First-principles data

formula, case, functional, remark, result
the aqueous oxidation of the Si-As bond of SiH2(OH)-AsH2 (a cluster model of arsenic-doped silicon) by peracetic acid, "3 further explicit waters, etchant at 1 mol/L, multistep oxidation", PBE0-D3(BJ)/SMD//B3LYP-D4, "this method missed its lab check; the change with temperature is unreliable; B3LYP-D4 and ωB97M-V disagree, so the saddle may be misplaced", "log₁₀(k_TST/s⁻¹) per bond (80 °C, [etchant] = 1 M) 0.7"
gas-phase dissociative electron attachment e⁻ + ReO3(OMe) → ReO2(OMe) + O⁻, -, B2GP-PLYP-D3(BJ)//ωB97X-D3(BJ), not checked against measurements, 0 K thermochemical threshold energy 4.69 eV
the reaction Ti(C6H6)2(g) + 2 Al(CH3)2Cl(g) + 39/2 H2(g) → TiAl(s) + Al(CH3)Cl2(g) + 15 CH4(g), -, CCSD(T) with measured sublimation enthalpies and rev-vdW-DF2's formation energy of the solid, -, "change in enthalpy on reaction, ΔH, at 298 K -13.42 eV"
"BuNH2 adsorbed on Mo(110), with half a layer of O in threefold hollows (2×1)", "adsorbed without dissociation, 0.89/nm²", vdW-DF2, not checked against measurements, adsorption energy (negative if bound) -1.20 eV
the gas-phase reaction CH3C(O)CHO → CH3CO + HCO, -, rev-vdW-DF2//PBE0-D3(BJ), not checked against measurements, enthalpy of reaction at 298 K 286.5 kJ mol⁻¹
GaN with SiO2 films on its polar faces, Ga atom (bonded to 4 N at 1.88 to 2.29 Å; 2.0 Å from the defect's centre; 5.8 Å into the GaN from the interface at the N face (000-1) of GaN) at interstitial H (charge +1; 4.7 Å into the GaN from the interface at the Ga face (0001) of GaN) in a stack, r²SCAN ΔSCF on HSE06 geometries, atoms' shifts narrowly missed their lab check; one small model of the interface, Ga 2p binding energy shift with respect to the same atom without the defect 1.08 eV
amorphous In-Ga-Zn-O (In:Ga:Zn = 1:3:6), "O atom (bonded to 1 Ga and 3 Zn; 2.85 Å from the defect) at an O vacancy (charge 0; the missing O was bonded to 2 Ga and 2 Zn; nearest metals Ga at 1.4 Å, Ga at 1.6 Å, Zn at 2.1 Å, Zn at 2.5 Å and Zn at 3.3 Å)", DFT-r2SCAN, such values missed their lab check; a learned potential made the glass, ¹⁷O quadrupole coupling constant (C_Q) -1.64 MHz; electric field gradient asymmetry parameter 0.76
amorphous InGaZnO4 of low density (5.24 g/cm³), "H atom (of a hydroxyl; nearest O at 0.971 and 2.09 Å; its O has Zn at 2.05 Å (which has 5 O), In at 2.15 Å (6 O)) at interstitial H (charge -1; as a hydroxyl; nearest metals Zn at 2.7 Å, In at 2.7 Å, Ga at 3.0 Å, Ga at 3.1 Å and In at 3.2 Å)", LAK on r²SCAN geometries, "such values missed their lab check, which had only other elements; a learned potential made the glass; metals trap two of the electrons, and in HSE06 such forms are almost never as stable as charge +1; includes a lasting rearrangement of the glass", ²H quadrupole coupling constant C_Q 0.280 MHz; electric field gradient asymmetry parameter 0.04